formula  symmetry  functional  result
tetragonal ScZnIn₂  P4/mmm, no. 123  r2SCAN meta-GGA  V/N 20.3 Å³/atom
rhombohedral SrCd₃Cl₈  R3̄m, no. 166  r2SCAN+rVV10  electron effective mass 0.42 m₀
CsTl4Cl5  Immm  r2SCAN+rVV10  average Bader volume of Cs 37.6 Å³; average Bader volume of Tl 32.9 Å³; average Bader volume of Cl 33.7 Å³
orthorhombic TiTaP  Pnma, no. 62  r2SCAN meta-GGA  imaginary part of the interband dielectric function at 3 eV 15; imaginary part of the interband dielectric function at 5 eV 9.3